Calculated properties

compound; case; method; remark; C_Q (e²qQ/h) of ⁶⁷Zn [MHz]
amorphous InGaZnO4 quenched at 3 K/ps; "Zn atom (bonded to 5 O; 3.68 Å from the defect) at interstitial H (charge +1; as a hydroxyl; nearest metals In at 2.6 Å, Zn at 2.6 Å, In at 2.6 Å, Ga at 2.7 Å and Zn at 2.9 Å)"; LAK on r2SCAN geometries; "such values missed their lab check; a learned potential made the glass; includes a lasting rearrangement of the glass"; 14.2